Simulation summary

r2SCAN gives a neutral O vacancy in MgP2O6 [C2/c] (site 8f at 0.23 0.08 0.85, O-rich) a ΔE_f of 4.25 eV.
r²SCAN+rVV10 predicts that C3H9AsN6O4(1-11) surface [No. 2] (top layer H, then O) has a mean tensile surface stress (τ_11 + τ_22)/2 of 0.0 N/m.
r²SCAN+rVV10 gives VMoTe4 [Cm] an exfoliation energy (E_exf) of 26.5 meV Å⁻², an energy cost per atom of exfoliating a layer of 99 meV atom⁻¹, a density of states D(E_F) of the free-standing layer of 0.36 per eV per atom, a vacuum level shift ΔE_vac across the layer of 0.06 eV and a layer thickness between outermost atomic planes of 4.08 angstrom.
HSE06 gives the random-alloy phase of Cu2CdSiSe3S [No. 31] a computed E_gap of 1.76 eV.
r²SCAN with HSE06 band edges gives a Zr-on-Lu substitution (Zr_{Lu}) in Fr3LuP2O8 [No. 164] (growth conditions most conducive to defect formation) a formation energy (E_F = E_g/2) of -0.17 eV.
r2SCAN predicts that ZnAg2Sr5(110) surface [No. 140] (top layer Ag, then 2 Sr) has a WF of 2.88 eV.
r²SCAN with HSE06 band edges gives a La-on-Ba substitution (La_{Ba}) in cubic barium fluoride (remark: further charges may be stable) an unpaired-electron count n_unp at a net charge of +1 of 0.00 and an unpaired-electron count n_unp at a net charge of 0 of 1.
r2SCAN gives Ga2BaH2(0001) surface [No. 164] (top layer a half-occupied layer of Ba, then H) a WF of 1.06 eV.
HSE06 predicts that Mg on Ga's site in BaGa(BO3)F2 [P63/m] (remark: further charges may be stable) has a transition level ε(-1/0) measured from the VBM of 1.17 eV and a transition level ε(-1/0) measured down from the CBM of 6.04 eV.
r2SCAN predicts that a Cl–Zn defect pair (Cl_{O}–Zn_{Ga}) in beta-gallium oxide has a transition level ε(0/+1) measured from the VBM of -0.04 eV.
r²SCAN with HSE06 band edges gives a Sc-on-Te antisite (Sc_{Te}) in Sc6TeO12 [No. 148] a transition level ε(-3/-2) measured from the VBM of 1.49 eV and a transition level ε(-3/-2) measured down from the CBM of 3.92 eV.
r²SCAN with HSE06 band edges predicts that Be on B's site in CsTaB2O6 [Pmn21] (in the growth that favours it most) (remark: further charges may be stable) has a formation energy (E_F = E_g/2) of 0.82 eV.